First-principles data

Compound  Symmetry  System  Method  Remark  Result  expt.
La2 O7 W2  I4_1/a  transition: Curie  HSE06 fit to orders  -  mean-field Curie temperature by the fit to orders in HSE06 251 K; Curie-Weiss temperature by the fit to orders in HSE06 251 K; magnon bandwidth by the fit to orders in HSE06 102 meV; spin-wave stiffness by the fit to orders in HSE06 119 meV Å²  -
Co3 La2 Ni7  P6/mmm  -  r²SCAN  -  shear modulus 37 GPa; Young's modulus 102 GPa  -
Al2 Ca1 Mn1 O6  P2_12_12_1  -  r2SCAN+U  -  volume 10 Å³/atom  -
K3 Nb2 O9 Os1  P-3m1  -  r²SCAN  -  volume 12 Å³/atom  -
Cs2(O3)2(O2)Cl2  Cmmm  -  r²SCAN  -  density 2.53 g/cm³; energy above competing phases 337 meV/atom; cohesive energy 2.65 eV/atom  Cs2(O3)2(O2)Cl2 (Pnma): density = 3.327 g/cm³ (298 K)
Cr1 Ga3 Te6  P2_1/m  -  r2SCAN+rVV10  the magnetic order is undecided  magnetic moment 0.3 μB/atom  -
Cu1 S2 Ti1  C2/m  -  r2SCAN+rVV10  -  density 4.50 g/cm³; energy above competing phases 76 meV/atom; cohesive energy 4.93 eV/atom; states at Fermi level 0.48 per eV per atom  -
Ag2 Cs4 S8 Si1 W1  C2  -  HSE  -  magnetic moment 0.0 μB/atom  -
As2 Mn2 Tl1  I4/mmm  -  a learned potential, on a structure that the potential relaxed and DFT didn't  -  volume by a learned potential, on a structure that it relaxed and DFT didn't 21.94 Å³ per atom; formation energy by a learned potential, on a structure that it relaxed and DFT didn't -0.146 eV per atom; energy above rivals by a learned potential, on a structure that it relaxed and DFT didn't 137 meV per atom  -
B1 thorium(IV) carbide  -  -  GGA-PBEsol  -  volume 19 Å³/atom  -
Ti3Ni4P4  Pm  -  r²SCAN  -  magnetic moment 0.0 μB/atom  -
Ir2AsO5  C2/m  -  r2SCAN+rVV10  -  density 8.89 g/cm³; energy above competing phases 137 meV/atom; cohesive energy 4.98 eV/atom; states at Fermi level 0.39 per eV per atom  -
Ga1 O12 Sb1 Ti4  Immm  -  r2SCANh  -  volume 10 Å³/atom  -
Fe4 Mg1 O8 Sr1  P2_1  -  HSE  -  magnetic moment 0.0 μB/atom  -
Cu1 In1 O1  P3  -  r²SCAN  -  formation energy -1.0 eV/atom  -
Rh1 S4 V1  P1  -  r2SCAN+rVV10  -  formation energy -0.8 eV/atom  -